Computed values

β-quartz silica, +1.5% (0001) biaxial strain
functional: non-SCC DFTB (tight binding)
E(ε) − E(0): 2.514 meV/atom
mean biaxial stress (tension positive): 2.069 GPa

TlAu7O4 [C2/m]
functional: SevenNet-l3i5 (machine-learned potential)
remark: without LO-TO splitting
maximum zone-center phonon frequency (no LO-TO splitting): 598 1/cm

Ca2WN2 [C2/m]
functional: DFT (PBE)
DOS within ~0.2 eV of EF: 0.413 states/eV per atom

Ni (nickel) [Fm-3m], ferromagnetic order
functional: DFT (PBEsol)
DOS within ~0.4 eV of EF: 1.581 states/eV per atom
spin polarisation of the electronic states near the Fermi level: -66.83 %
maximum spin magnetic moment on a single atom: 0.665 μB
observed: Ni (fcc, Fm-3m): ordered moment = 0.6 μB (for Ni, 0 K, neutron diffraction)

β′-CdAg, constrained to the MgAg lattice
functional: DFT (LDA)
DOS within ~0.2 eV of EF: 0.238 states/eV per atom
mean magnitude of the group velocity on the Fermi surface: 14.89 10⁵ m/s
polycrystalline shear modulus in the Voigt-Reuss-Hill approximation: 25.13 GPa
isotropic Young's modulus in the Voigt–Reuss–Hill (VRH) scheme: 70.92 GPa
C11: 135.9 GPa
C12: 131.0 GPa

Mg2Cd2Se3Te [Cm], +1.2% (001) biaxial strain
functional: DFT (PBE)
atomic volume: 30 Å^3/atom

FeMnCdPb [P4mm], under 6 GPa pressure
functional: DFT (PBEsol)
a: 3.330 Å
lattice constant c: 5.883 Å
crystallographic density Dx: 10.96 g/cm^3
average nearest-neighbor distance: 2.758 Å
minimum first-shell coordination distance d_min of Pb: 2.767 Å
longest Pb–neighbour distance in the first coordination sphere: 3.330 Å

Cd2HgTe3 [I-4m2]
functional: Stillinger-Weber (force field)
atomic volume: 34 Å^3/atom